{"formula": "FeGa2VO6 (iron gallium vanadium oxide)", "sg": "C2/c", "xc": "r2SCAN+U", "cell volume per atom [Å3/atom]": 11}